Simulation summary

## 4H-SiC in P63mc, C on Si's site next to a vacancy of Si, on the hexagonal site of Si and the quasi-cubic site of Si, net spin 2 μB at charge -2 and 1 μB at charge -3
r2SCAN + one-dimensional multiphonon theory with HSE06 coupling results
remark: the spin is unsure; such values missed their lab check badly, and real capture can be far faster
direct multiphonon electron capture cross-section at 300 K, charge state -2: 9.8e-21 cm²